- KLaSiO4 [#62]: r2SCAN meta-GGA m_e* 9.70 mₑ
- FrBrF2 [R-3m]: r2SCAN meta-GGA m_e* 1.20 mₑ
- Cu2UO2(PO4)2 [#12]: r2SCAN meta-GGA m_e* 8.30 mₑ
- C4H2ClN3O2 [Pna21]: r²SCAN+rVV10 m_e* 4.30 mₑ
- zinc aluminate spinel [#227]: r2SCAN meta-GGA m_e* 0.38 mₑ
- KAmBr3 [#63]: r²SCAN+rVV10 m_e* 0.56 mₑ
- CsSrNbSe4 [#11]: r²SCAN+rVV10 m_e* 1.40 mₑ
- potassium hydrogen phosphoramidate [#14]: r2SCAN meta-GGA m_e* 0.57 mₑ
- CaLuAl3O7 [P21]: r2SCAN meta-GGA m_e* 0.46 mₑ
- BaFe2I8 [C2/m]: r²SCAN+U+rVV10 m_e* 2.90 mₑ
- SrPbTe2 [#166]: r²SCAN+rVV10 m_e* 0.28 mₑ
- potassium bismuthate [#201]: r2SCAN meta-GGA m_e* 0.42 mₑ
- spinel magnesium indate [#227]: r2SCAN meta-GGA m_e* 0.28 mₑ
- RbTl3Br6 [#14]: r²SCAN+rVV10 m_e* 6.70 mₑ
- Y(OH)2Br [#11]: r²SCAN+rVV10 m_e* 1.20 mₑ
- MgMn5Ti(PO4)6 [#1]: r²SCAN+U m_e* 3.70 mₑ